{"compound": "Fe₈BeB₁₅", "space_group": "No. 1", "method": "DFT (r2SCAN)", "remark": "the magnetic order is undecided", "magnetization M [μB/atom]": 0.03}